Compound, Functional, Remark, Barrier to cross the sheet from its most stable binding site [eV]
"InSe monolayer, free-standing, with one top-side Se point vacancy and one Mg atom", HSE06+rVV10 on r²SCAN+rVV10 geometries, not checked against measurements; leaving the opening costs more; a lower state that displaces an atom of the sheet isn't counted, 0.89
one Pt atom on free-standing monolayer 1H-MoS2 with a vacancy of one Mo and three of its S neighbours (cut from the upper face), r²SCAN+rVV10, not checked against measurements; leaving the opening costs more, 1.87
single Ga atom on freestanding 1T-SnS2 monolayer with one S vacancy in the top S layer, HSE06+rVV10 on r²SCAN+rVV10 geometries, not checked against measurements, 1.58
single Nb atom on free-standing ML 1H-MoS2 with a pair of nearest-neighbour vacant S columns, rev-vdW-DF2 on r²SCAN+rVV10 geometries, not checked against measurements; leaving the opening costs more; a lower state that displaces an atom of the sheet isn't counted, 2.19
one Zr atom on free-standing monolayer h-BN with a single B vacancy whose 3 rim atoms are replaced by O, RPBE on r²SCAN+rVV10 geometries, "not checked against measurements; the highest hop lies on one face, not in the crossing; assumes that the spin changes freely", 1.71
single Mo atom on free-standing monolayer 1H-WSe2 with a single W vacancy, HSE06+rVV10 on r²SCAN+rVV10 geometries, not checked against measurements; leaving the opening costs more, 8.40
single Sn atom on free-standing monolayer 1H-TaS2 with a single Ta vacancy, r²SCAN+rVV10 on rev-vdW-DF2 geometries, "not checked against measurements; leaving the opening costs more; noisy, as this method makes the sheet falsely magnetic", 1.22
one Ga atom on free-standing graphene with a divacancy, RPBE on r²SCAN+rVV10 geometries, not checked against measurements; leaving the opening costs more, 1.98
single Rh atom on free-standing monolayer 1H-MoTe2 with a single Mo vacancy, rev-vdW-DF2 on r²SCAN+rVV10 geometries, not checked against measurements; leaving the opening costs more, 4.07
"one iron atom on an unsupported, defect-free monolayer of GaSe", r²SCAN+rVV10, not checked against measurements, 2.24
one Ti atom on free-standing monolayer GaSe with one Se vacancy in the upper face, HSE06+rVV10 on r²SCAN+rVV10 geometries, not checked against measurements; may not be converged; leaving the opening costs more; a lower state that displaces an atom of the sheet isn't counted, 1.99
"Cr single atom on pristine 1T-phase PtS2 monolayer, free-standing", r²SCAN+rVV10, not checked against measurements; assumes that the spin changes freely, 2.41
"one Al atom on free-standing monolayer 1H-MoTe2 with two Te vacancies, one in each face and as close as they can be", rev-vdW-DF2 on r²SCAN+rVV10 geometries, not checked against measurements; may not be converged; leaving the opening costs more, 0.95
"single Zr atom on a freestanding hexagonal-phase SiO2 bilayer, pristine", rev-vdW-DF2 on r²SCAN+rVV10 geometries, not checked against measurements; assumes that the spin changes freely, 2.70
"one Ta atom on free-standing monolayer 1T-PtS2 with two S vacancies, one in each face and as close as they can be", RPBE on r²SCAN+rVV10 geometries, not checked against measurements; may not be converged; the empty opening is metastable; a lower state that displaces an atom of the sheet isn't counted, 2.05
one Zn atom on free-standing graphene with a divacancy whose 4 rim atoms are replaced by N and O in turn, rev-vdW-DF2 on r²SCAN+rVV10 geometries, not checked against measurements; leaving the opening costs more, 0.37
one Ir atom on a free-standing pristine NbS2 monolayer with the trigonal prismatic 1H structure, RPBE on rev-vdW-DF2 geometries, not checked against measurements, 3.17
isolated Ir atom on substrate-free single-layer h-BN with a 21.8° misorientation tilt boundary of pentagons and heptagons having homonuclear N-N bonds, rev-vdW-DF2 on r²SCAN+rVV10 geometries, "not checked against measurements; the highest hop lies on one face, not in the crossing", 1.97
isolated Al atom on substrate-free single-layer h-BN with a 21.8° misorientation tilt boundary of pentagons and heptagons having homonuclear N-N bonds, HSE06+rVV10 on r²SCAN+rVV10 geometries, "not checked against measurements; the highest hop lies on one face, not in the crossing", 2.46
Ta adatom on free-standing 1L 1H-WSe2 with one top-face Se atom exchanged for O, HSE06+rVV10 on r²SCAN+rVV10 geometries, "not checked against measurements; the highest hop lies on one face, not in the crossing; assumes that the spin changes freely; a lower state that displaces an atom of the sheet isn't counted", 2.66
one Ga atom on free-standing pristine monolayer 1T-PtS2, HSE06+rVV10 on r²SCAN+rVV10 geometries, not checked against measurements, 3.54
"Mn single atom on pristine 1T-phase PtSe2 monolayer, free-standing", r²SCAN+rVV10, not checked against measurements; may not be converged; assumes that the spin changes freely, 1.56
"Sc single atom on pristine 1T-phase PtS2 monolayer, free-standing", r²SCAN+rVV10, not checked against measurements, 2.21
single Sn atom on free-standing monolayer 1H-MoS2 with a single Mo vacancy, RPBE on r²SCAN+rVV10 geometries, not checked against measurements; leaving the opening costs more, 1.62
"one Mo atom on suspended graphene with a H-saturated double vacancy, each of its 4 edge atoms bearing one H", HSE06+rVV10 on r²SCAN+rVV10 geometries, not checked against measurements; a lower state that displaces an atom of the sheet isn't counted, 3.40
one Pd atom on free-standing graphene with a divacancy whose 4 rim atoms are replaced by N and O in turn, rev-vdW-DF2 on r²SCAN+rVV10 geometries, not checked against measurements; may not be converged; leaving the opening costs more, 0.44
"one manganese atom on an unsupported, defect-free monolayer of GaSe", rev-vdW-DF2 on r²SCAN+rVV10 geometries, not checked against measurements, 1.20
one Sn atom on a free-standing octahedral (1T) SnS2 monolayer missing one S atom from the upper face and a nearest S atom from the lower face, r²SCAN+rVV10, not checked against measurements, 2.08
one Pt atom on free-standing graphene with a divacancy whose 4 rim atoms are replaced by N and O in turn, HSE06+rVV10 on r²SCAN+rVV10 geometries, not checked against measurements; leaving the opening costs more, 1.48
"one vanadium atom on an unsupported, defect-free monolayer of InSe", RPBE on r²SCAN+rVV10 geometries, "not checked against measurements; the highest hop lies on one face, not in the crossing", 1.28
"GaSe monolayer, free-standing, with one top-side Se point vacancy and one Cu atom", rev-vdW-DF2 on r²SCAN+rVV10 geometries, not checked against measurements; leaving the opening costs more, 1.28
"InSe monolayer, free-standing, with one top-side Se point vacancy and one Co atom", RPBE on r²SCAN+rVV10 geometries, not checked against measurements, 2.00